Simulation summary

Task: estimate the transition-state theory on r2SCAN+rVV10 result for 1,2-ethanedithiol adsorbed on NH2/NH-terminated amorphous Si3N4 (4.3 NH2/nm², 4.3 NH/nm²) (lateral cell area: 1.16 nm²) (remark: not checked against measurements; one patch of a glass that a learned potential made; the slab has a lower form).
Answer: kB T² d ln k_des/dT for molecular desorption at 250 °C 0.69 eV, lg(A/s⁻¹) for desorption of the undissociated molecule, T = 250 °C 16.5, log10 of the rate constant for non-dissociative desorption in s⁻¹ at 150 °C 8.2, log10 of the rate constant for non-dissociative desorption in s⁻¹ at 250 °C 9.8, log10 of the rate constant for non-dissociative desorption in s⁻¹ at 350 °C 10.9 and log10 of the rate constant for non-dissociative desorption in s⁻¹ at 450 °C 11.6

Task: estimate the transition-state theory on optB88-vdW//r2SCAN+rVV10 result for MoOCl4 adsorbed on a full inhibitor layer of acetylacetone (enol) (bound by Hacac → C5H7O2* + ½ H2; 3.3 per nm²), less one molecule per cell, on clean molybdenum (110) surface (lateral cell area: 1.54 nm²) (remark: not checked against measurements; with estimated vibrations).
Answer: kB T² d ln k_des/dT for molecular desorption at 400 °C 3.45 eV, log10 of the rate constant for non-dissociative desorption in s⁻¹ at 250 °C -15.7, log10 of the rate constant for non-dissociative desorption in s⁻¹ at 400 °C -8.2 and log10 of the rate constant for non-dissociative desorption in s⁻¹ at 550 °C -3.6